{"formula": "F on O's site in amorphous Ga-Zn oxide (Ga:Zn = 5:1)", "case": "mean over sites", "xc": "DD-PBE0", "remark": "a learned potential made the glass; not checked against measurements; the sites that gave a value needn't be typical", "reaction energy of filling the O vacancy (negative if favourable) (from ½F2, charge 0 when empty and +1 when filled, Fermi level at the conduction band minimum) [eV]": -3.22, "reaction energy of filling the O vacancy (negative if favourable) (from ½F2, charge +2 when empty and +1 when filled, Fermi level at the conduction band minimum) [eV]": -5.83}